First-principles data

According to HSE06 ΔSCF on r2SCAN geometries, the ruthenium interstitial in α-aluminum oxide (charge -2, atom: Ru with 4 O at 2.03 to 2.62 Å and 5 Al at 2.18 to 2.62 Å, part of the defect) (remark: such values missed their lab check, which had only other elements) has a Ru 3d binding energy minus that of ruthenium substituting for aluminum in charge state -1 of -3.98 eV.